Task: estimate the MACE-MPA-0 (machine-learned potential) result for the (100) surface of MgMnSi [P4/nmm] (7.6 Å film).
Answer: specific surface energy 1.27 J/m^2